According to r2SCAN, the (001) face of HoNbGe (P4/nmm) has an E$_{surf}$ of 1.01 J m-2. According to r2SCAN, the (100) face of Nb$_{4}$FeP (P4/mcc) has an E$_{surf}$ of 2.15 J m-2. According to r2SCAN, the (130) face of Hf$_{3}$AsN (Cmcm) has an E$_{surf}$ of 1.41 J m-2. According to r2SCAN, the (111) face of PtSi$_{2}$ (Fm$\bar{3}$m) has an E$_{surf}$ of 0.85 J m-2. According to r2SCAN+rVV10, the (112) surface of YRe2SiC (Cmcm) has an E$_{surf}$ of 2.24 J m-2. According to r2SCAN, the (201) face of CaZnBi$_{2}$ (P4/nmm) (remark: perhaps lowered by a distortion) has an E$_{surf}$ of 0.42 J m-2. According to r2SCAN+rVV10, the (010) face of BiZrO$_{3}$F (P$\bar{1}$) has an E$_{surf}$ of 0.59 J m-2. According to r2SCAN, the (20$\bar{1}$) face of ScHf$_{5}$N$_{5}$ (C2/m) has an E$_{surf}$ of 1.72 J m-2. According to r2SCAN, the (301) face of BaTe$_{3}$ (P$\bar{4}$2$_{1}$m) (remark: perhaps lowered by a distortion) has an E$_{surf}$ of 0.35 J m-2. At the r2SCAN level, the (110) face of Tl$_{2}$Ag$_{2}$GeTe$_{4}$ (Fmm2) (remark: perhaps lowered by a distortion) shows an E$_{surf}$ of 0.16 J m-2. According to r2SCAN, the (110) face of Ti$_{3}$Re$_{2}$Ni (P4/mmm) (non-spin-polarized) has an E$_{surf}$ of 2.70 J m-2. According to r2SCAN, the (001) surface of Zn2SnO4 (P4122) has an E$_{surf}$ of 1.22 J m-2. According to r2SCAN, the (0001) face of K$_{6}$CdTe$_{4}$ (P6$_{3}$mc) has an E$_{surf}$ of 0.26 J m-2. According to r2SCAN+rVV10, the (001) face of Hf$_{4}$GeC$_{2}$ (Cmcm) has an E$_{surf}$ of 2.43 J m-2. At the RPBE level, the (201) face of Ru$_{5}$Rh$_{7}$ (Cmmm) shows an E$_{surf}$ of 2.03 J m-2. At the r2SCAN+rVV10 level, the (10$\bar{1}$1) face of Zr$_{2}$AlN MAX phase shows an E$_{surf}$ of 1.96 J m-2. According to r2SCAN, the (010) surface of Hf3Pd3Al2 (C2/m) has an E$_{surf}$ of 1.79 J m-2. According to r2SCAN, the (101) surface of LaZnSbO (P4/nmm) has an E$_{surf}$ of 0.69 J m-2. According to r2SCAN, the (110) face of B2 MgAu has an E$_{surf}$ of 0.92 J m-2. According to r2SCAN+rVV10, the (10$\bar{1}$1) face of Mg$_{3}$BiSb (P3m1) has an E$_{surf}$ of 0.50 J m-2. At the r2SCAN level, the (021) surface of Y24AgAl7O48 (Cm) shows an E$_{surf}$ of 1.13 J m-2. According to PBEsol, a (1 0 0) slab of Ga3RuBa (Pm-3m) has an E$_{surf}$ of 1.03 J m-2. According to r2SCAN, the (2-1-13) surface of Ti8Sb (R-3) has an E$_{surf}$ of 1.74 J m-2. According to r2SCAN+rVV10, the (103) surface of RaSc2O2 (I4/mmm) has an E$_{surf}$ of 0.75 J m-2. According to r2SCAN, the (210) surface of ScIrAl (Pnma) has an E$_{surf}$ of 1.56 J m-2. At the LDA level, the (10-3) surface of HfTe3 (P21/m) (remark: perhaps lowered by a distortion) shows an E$_{surf}$ of 0.28 J m-2. At the r2SCAN level, the (201) face of AgSbS (Pnma) shows an E$_{surf}$ of 0.32 J m-2. At the r2SCAN+rVV10 level, the (10-14) surface of Bi2SbSe (R-3m) shows an E$_{surf}$ of 0.41 J m-2. At the r2SCAN level, the (101) face of AgZn$_{2}$AlS$_{4}$ (I$\bar{4}$2m) shows an E$_{surf}$ of 0.57 J m-2. At the r2SCAN level, the (201) monoclinic Ni3ZnB2 surface (C2/m, #12) (NM calculation) shows an E$_{surf}$ of 2.02 J m-2. At the r2SCAN+rVV10 level, the (100) surface of antiperovskite La3InO (Pm-3m) shows an E$_{surf}$ of 1.07 J m-2. At the r2SCAN level, the (100) surface of Co4Au5 (I4/mmm) shows an E$_{surf}$ of 1.12 J m-2.